At the r²SCAN+rVV10 level, a surface Mo atom (bonded to H and 10 Mo, and to B of the adsorbate; level with the adsorbate-free surface's top heavy atom; one of 3 alike) beside intact adsorbed BH3 on bare (110)-oriented molybdenum surface (coverage 0.89 per nm²) shows a Mo-H bond distance of 2.04 Å, a shortest Mo-Mo bond distance of 2.68 Å, a longest Mo–Mo bond length of 3.14 Å and a r(Mo_surf–B_ads) of 2.29 Å.